Simulation summary

| crystal | symmetry | case | theory | remark | result |
|---|---|---|---|---|---|
| Σ43 (335)[1-10] symmetric tilt grain boundary in fluorite NiSi2 | - | - | r2SCAN | - | shortest Ni-Ni distance 2.66 Å; shortest Ni-Si distance 2.21 Å; shortest Si-Si distance 2.31 Å |
| Ni | Fm-3m | in shear on (110) along [1-10], other stresses relaxed | PBEsol | - | shortest Ni-Ni distance (among the unstrained crystal's neighbours, at the highest stress) 2.38 Å; longest Ni-Ni distance (among the unstrained crystal's neighbours, at the highest stress) 2.59 Å |
| Ni-substituted Σ5 (210)[001] STGB (Al site) of CsCl-type NiAl | - | boundary loaded with 2.73 solute atoms per nm² | r2SCAN | - | shortest Ni-Ni distance 2.51 Å; shortest Ni-Al distance 2.60 Å; Bader charge of the Ni solute -0.61 e; expansion normal to the boundary, relative to the clean one -0.07 Å |
| the (312) twin boundary in MnP-type NiSi | - | - | r2SCAN | a lower structure may exist | shortest Ni-Ni distance 2.41 Å; shortest Ni-Si distance 2.20 Å; shortest Si-Si distance 2.51 Å |